At the DFT (PBEsol) level, the band of the symmetric N-H stretch of NH2 bonded to two Mo (one mode per cell) at the reacting site before the step NH2* → NH* + H* (earlier: NH2 is adsorbed alone) on bare molybdenum (110) substrate (1.1 nm² cell) (remark: not checked against measurements) shows an infrared intensity (per cell, field normal to the surface) of 1.4 km/mol.